Simulation summary

Within MACE-MPA-0 (machine-learned potential), rhombohedral LaFeO3 (R-3c) (+2.4% biaxial strain in the (0001) plane) is found to have an energy relative to the unstrained cell of 15.11 meV/atom and a mean in-plane stress, positive in tension of 7.754 GPa.

Zn2SiO4-III (Pnma) (+4.5% shear strain between [001] and [010]) was studied in r2SCAN+D4, where its energy relative to the unstrained cell equals 3.236 meV/atom and its shear stress equals 1.888 GPa.

Within LDA, hcp Ru (P63/mmc) (+3% uniaxial strain along [0001], other dimensions held) (remark: doubtful) is found to have an energy relative to the unstrained cell of 25.09 meV/atom.

2H-CuYO2 (+0.5% biaxial strain in the (0001) plane) was studied in r2SCAN, where its energy relative to the unstrained cell equals 0.474 meV/atom and its mean in-plane stress, positive in tension equals 0.984 GPa.

Within PBEsol, CdPb2S3 (Immm) (+4.5% biaxial strain in the (001) plane) is found to have an energy relative to the unstrained cell of 31.68 meV/atom and a mean in-plane stress, positive in tension of 4.529 GPa.

Within r2SCAN, wurtzite InP (P63mc) (-0.75% uniaxial strain along [1-100]) is found to have an energy relative to the unstrained cell of 0.410 meV/atom and a uniaxial stress, positive in tension of -0.688 GPa.

Within SG4, ordered CaAuAs0.5P0.5 (P3m1) (+3.6% shear strain between [0001] and [11-20]) is found to have an energy relative to the unstrained cell of 2.565 meV/atom and a shear stress of 1.091 GPa.

alpha-Ge3N4 (+1.2% biaxial strain in the (11-20) plane) was studied in PET-OMat-S (machine-learned potential), where its energy relative to the unstrained cell equals 3.626 meV/atom and its mean in-plane stress, positive in tension equals 3.816 GPa.

Within MACE-MPA-0 (machine-learned potential), ScSr2SbO6 (I4/m) (+1.6% biaxial strain in the (110) plane, other dimensions held) is found to have an energy relative to the unstrained cell of 7.343 meV/atom and a mean in-plane stress, positive in tension of 5.251 GPa.

GeS2 (P3_121) (-1.5% biaxial strain in the (0001) plane) was studied in CHGNet 0.3.0 (machine-learned potential), where its energy relative to the unstrained cell equals 1.010 meV/atom and its mean in-plane stress, positive in tension equals -0.502 GPa.

Within r2SCAN, AlBN2 (R3m) (-1.5% uniaxial strain along [0001]) is found to have an energy relative to the unstrained cell of 4.176 meV/atom and a uniaxial stress, positive in tension of -10.57 GPa.

Within MACE-MPA-0+D3(BJ) (machine-learned potential), 1T-HfSe2 (P-3m1) (+4.5% shear strain between [1-100] and [0001]) is found to have an energy relative to the unstrained cell of 1.794 meV/atom and a shear stress of 0.508 GPa.

CsSiS3 (P-1) (+0.75% uniaxial strain along [100]) was studied in PET-OMat-S (machine-learned potential), where its energy relative to the unstrained cell equals 0.364 meV/atom and its uniaxial stress, positive in tension equals 0.522 GPa.

Within r2SCAN, ThOsH6 (R-3m) (+1% biaxial strain in the (10-10) plane) is found to have an energy relative to the unstrained cell of 1.134 meV/atom and a mean in-plane stress, positive in tension of 2.064 GPa.

B5N3PAs (Imm2) (+1.5% shear strain between [001] and [100]) was studied in PBEsol, where its energy relative to the unstrained cell equals 1.413 meV/atom and its shear stress equals 3.661 GPa.

B2NP (Pmc2_1) (+3.6% biaxial strain in the (001) plane) was studied in PET-OMat-S (machine-learned potential), where its energy relative to the unstrained cell equals 37.35 meV/atom and its mean in-plane stress, positive in tension equals 17.66 GPa.

Zn5MgTe6 (P3m1) (+0.8% biaxial strain in the (10-10) plane) was studied in PBEsol, where its energy relative to the unstrained cell equals 0.977 meV/atom and its mean in-plane stress, positive in tension equals 0.677 GPa.

Within r2SCAN, In2ZnSe4 (P-42m) (+2% biaxial strain in the (001) plane, other dimensions held) is found to have an energy relative to the unstrained cell of 5.807 meV/atom and a mean in-plane stress, positive in tension of 1.630 GPa.

Within r2SCAN, Bi2Mg2Ca (P-3m1) (+1.5% biaxial strain in the (0001) plane) is found to have an energy relative to the unstrained cell of 3.662 meV/atom and a mean in-plane stress, positive in tension of 1.289 GPa.

Within r2SCAN, MoV2O8 (Cmm2) (+2% uniaxial strain along [100]) is found to have an energy relative to the unstrained cell of 3.601 meV/atom and a uniaxial stress, positive in tension of 4.516 GPa.

Ag2BaSiS2Te2 (C2) (+1.6% biaxial strain in the (001) plane) was studied in r2SCAN, where its energy relative to the unstrained cell equals 1.797 meV/atom and its mean in-plane stress, positive in tension equals 0.640 GPa.

Within PET-OMat-S (machine-learned potential), B5P3AsSb (R3m) (+5.4% shear strain between [1-100] and [0001]) is found to have an energy relative to the unstrained cell of 12.84 meV/atom and a shear stress of 5.413 GPa.

Within MACE-MPA-0 (machine-learned potential), GaTaTiC (P-3m1) (+3% biaxial strain in the (0001) plane, other dimensions held) is found to have an energy relative to the unstrained cell of 29.41 meV/atom and a mean in-plane stress, positive in tension of 10.40 GPa.

ScAlN2 (I41/amd) (-3% biaxial strain in the (110) plane) was studied in r2SCAN+rVV10, where its energy relative to the unstrained cell equals 34.59 meV/atom and its mean in-plane stress, positive in tension equals -19.14 GPa.

Within AM05, chalcopyrite CdGeAs2 (I-42d) (-3% uniaxial strain along [110]) is found to have an energy relative to the unstrained cell of 5.928 meV/atom and a uniaxial stress, positive in tension of -2.420 GPa.

CsZn2BO3Cl2 (R32) (-0.5% biaxial strain in the (0001) plane) was studied in SevenNet-0 (machine-learned potential), where its energy relative to the unstrained cell equals 0.310 meV/atom and its mean in-plane stress, positive in tension equals -0.413 GPa.

Cd3HgTl4Cl4 (I-42m) (+2.4% biaxial strain in the (001) plane, other dimensions held) was studied in PBEsol, where its energy relative to the unstrained cell equals 5.862 meV/atom and its mean in-plane stress, positive in tension equals 1.320 GPa.

Within r2SCAN, ordered Ba0.5Sr2.5SiO5 (Fmm2) (-3.6% biaxial strain in the (001) plane, other dimensions held) is found to have an energy relative to the unstrained cell of 28.88 meV/atom and a mean in-plane stress, positive in tension of -9.604 GPa.

Within PBEsol, ordered Sn0.0625Ge0.75Si0.1875 (P3m1) (+3% biaxial strain in the (0001) plane) is found to have an energy relative to the unstrained cell of 20.01 meV/atom and a mean in-plane stress, positive in tension of 4.356 GPa.

Al2BiLaO6 (Imm2) (-1.5% uniaxial strain along [100]) was studied in r2SCAN, where its energy relative to the unstrained cell equals 2.464 meV/atom and its uniaxial stress, positive in tension equals -4.855 GPa.

AuAgBa2Sb2 (Pc) (-0.5% uniaxial strain along [100]) was studied in PBEsol, where its energy relative to the unstrained cell equals 0.133 meV/atom and its uniaxial stress, positive in tension equals -0.285 GPa.

Within AM05, Al4SiC4 (P6_3mc) (+3% uniaxial strain along [1-100], other dimensions held) is found to have an energy relative to the unstrained cell of 10.76 meV/atom and a uniaxial stress, positive in tension of 10.01 GPa.